Calculated properties

When an O atom (bonded to 2 Ga and 1 Zn; 3.14 Å from the defect) at an O vacancy holding one H (charge -1; as H on metal; the missing O was bonded to 1 In, 1 Ga and 1 Zn; nearest metals In at 1.7 Å, Ga at 1.8 Å, Zn at 2.1 Å, Zn at 2.8 Å and Ga at 3.1 Å) in amorphous phase of InGaZnO₄ (3 K/ps quench) is calculated with r²SCAN (remark: such values missed their lab check; a learned potential made the glass; metals trap two of the electrons, and in HSE06 such forms are almost never as stable as charge +1), the C_Q (e²qQ/h) of ¹⁷O is -4.60 MHz and the quadrupolar asymmetry is 0.52.
When the initial uptake of tricarbonyl(trimethylenemethane)ruthenium after the inhibitor aniline (100 Pa; a layer with a one-molecule gap in each cell wherever it stays) on bare Ru(0001) versus amorphous Si3N4 with 4.3 F and 4.3 NH per nm² (p_precursor = 10 Pa) is calculated with transition-state theory on rev-vdW-DF2//r2SCAN+rVV10 (no better than guessing on published processes) (remark: this method missed its lab check on sticking probabilities; first steps on ideal surfaces, not a film's selectivity; one patch of a glass that a learned potential made; the slab has a lower form; this approach missed its lab check on selectivity; uptake on Ru(0001) may be too high; uptake on fluorinated Si3N4 may be too low), the log10 of the uptake rate on Ru(0001) over that on fluorinated Si3N4 (150 °C) is 15.9.
When the reaction SiH(OH)₃(g) + e⁻ → Si(OH)₃⁺(g) + H⁻(g) + e⁻ is calculated with B2GP-PLYP-D3(BJ)//ωB97X-D3(BJ) (remark: not checked against measurements), the thermochemical threshold E_th(0 K) is 10.21 eV.
We ran optB88-vdW//rev-vdW-DF2 on the elementary step cyclo[C(C(CH₃)₂)CHCHC(CH₃)CHCH]* -> cyclo[C(C(CH₂)(CH₃))CHCHC(CH₃)CHCH]* + H* on the Ru(0001) surface (remark: not checked against measurements) and found that its energy change of the surface reaction, each species adsorbed on its own is -0.33 eV.